* ordered Zr0.25Ti0.75Si (Pm, #6), biaxially strained by -1% in the (001) plane: r²SCAN volume 15.4 Å³/atom